Simulation summary

Within RPBE on rescaled r2SCAN geometries, a freestanding 0.87-nm-thick (111)-oriented thin film of Si2Ti (Fddd) (a < b < c setting, 14 atomic layers, Si-terminated on both faces with the cut 0.28 Å above the next Si layer, ordered F adlayer of 4.4 atoms/nm² on the top face) (remark: not checked against measurements; for the clean film: partly reconstructed from the ideal cut) is found to have a [E(slab + n F) − E(slab) − (n/2) E(F2)]/n without ZPE of -3.65 eV.